Computed values

DFT (PBE) predicts that In₃P₂As (space group C222, orthorhombic) has a lattice parameter a of 6.021 Å, a lattice parameter b of 18.05 Å, a cell parameter along the c axis of 6.023 Å, a density ρ of 4.885 g/cm^3 and a mean nearest-neighbor separation of 2.594 Å. DFT (PBEsol) gives Ir2PtNiSi4 (space group Amm2) (-1.2% biaxial strain in the (010) plane) a lattice parameter a of 3.524 Å, a lattice parameter b of 5.996 Å, a cell parameter along the c axis of 9.883 Å, a density ρ of 11.94 g/cm^3, a mean nearest-neighbor separation of 2.379 Å and a minimum first-shell distance around Ir of 2.429 Å.